First-principles data

* Ac2Rb2S3Se in No. 6: r²SCAN+rVV10 formation energy -2.2 eV/atom
* HNbSe2 in No. 194: vdW-DF-cx formation energy -0.8 eV/atom
* CuI4MnRb in No. 82: r²SCAN+U formation energy -0.9 eV/atom
* KMo2O6 in P4/m: r²SCAN formation energy -2.2 eV/atom
* FNaO4SZn in No. 15: HSE06 formation energy -1.9 eV/atom
* Mg2MoO6V in No. 14: r²SCAN formation energy -2.5 eV/atom
* ScPt4Al in P4/mmm: r²SCAN formation energy -1.1 eV/atom
* CaMgSi in No. 62: LAK formation energy -0.4 eV/atom